First-principles data

[DFT-r2SCAN] monoclinic hafnium oxide, pair made of a substitutional Ca impurity at the Hf site and the H interstitial, q = -1: Bader effective charge of an individual Hf atom at a distance of 3.1 Å from the defect center = 2.66 e, Bader effective charge of an individual O atom at a distance of 3.1 Å from the defect center = -1.35 e, average Bader charge of 2 O atoms 3.2 Å from the defect center (lower-valued of 2 types at that distance) = -1.35 e, Bader charge of one O atom 3.2 Å from the defect center (higher value of the 2 types at that distance) = -1.30 e, Bader effective charge of an individual Hf atom at a distance of 3.3 Å from the defect center = 2.63 e, Bader effective charge of an individual O atom at a distance of 3.5 Å from the defect center = -1.36 e